Computed values

- Cs3Sn2Br4Cl3 in Immm: HSE06 calculated band gap 1.42 eV
- MgLa2N2 in I4/mmm, no. 139: HSE06 calculated band gap 0.00 eV
- Y6C3OS2 in C2/m, no. 12: r²SCAN mean Bader charge (Y) 1.88 e, mean Bader charge (C) -2.27 e, mean Bader charge (O) -1.53 e, mean Bader charge (S) -1.48 e
- C15H11Cl2N3O2S in P-1, no. 2: r2SCAN+rVV10 hole mass (at 3° from a) 6.2 m_e, hole mass (at 10° from the normal to the ab plane) 37 m_e
- Pd6TiCa in P4/mmm, no. 123: r²SCAN elastic constant (C11) 177 GPa, elastic constant (C12) 128 GPa, elastic constant (C13) 113 GPa, elastic constant (C33) 182 GPa, elastic constant (C44) 68.8 GPa, elastic constant (C66) 80.4 GPa
- La4BiAsSe2 in P2/m: r2SCAN+rVV10 permittivity at 633 nm (ε1) 7.7, permittivity at 633 nm (ε2) 4.1
- VSbF5 in C2/c, no. 15: r2SCAN+U energy above hull 135 meV/atom, density 4.17 g/cm³, formation energy with spin-orbit coupling -2.633 eV/atom
- Mn5VTi2B2 in P4/mbm, no. 127: r2SCAN+SOC spin magnetisation 0.68 T